Simulation summary

DFT-PBEsol predicts that tetragonal AuLa₂LiO₂Se₂ (space group P4̄m2, tetragonal) (biaxially strained by +1.6% in the (001) plane) (remark: without LO-TO splitting) has a highest phonon wavenumber at q = 0 (without LO–TO splitting) of 421 cm⁻¹.
DFT-r2SCAN predicts that monoclinic WCaO₄ (space group P2/c, monoclinic) (biaxially strained by -1.6% in the (100) plane) (remark: without LO-TO splitting) has a highest phonon wavenumber at q = 0 (without LO–TO splitting) of 914 cm⁻¹. Experiment gives unstrained WCaO4 (scheelite, I41/a) a highest zone-centre phonon of 912 cm⁻¹ (single crystal, Raman, Ag mode).
PET-OMAD-S (machine-learned potential) gives orthorhombic ordered Ga₀.₇₅Al₀.₂₅Sb (space group Amm2, orthorhombic) (-1.2% strain applied along the [001] axis) (remark: without LO-TO splitting) a highest phonon wavenumber at q = 0 (without LO–TO splitting) of 318 cm⁻¹.
DFT-PBEsol gives rhombohedral FeVF₆ (space group R3̄, rhombohedral) (ε_biax = +2% in the (0001) plane, all other strains zero) (remark: without LO-TO splitting) a highest phonon wavenumber at q = 0 (without LO–TO splitting) of 557 cm⁻¹.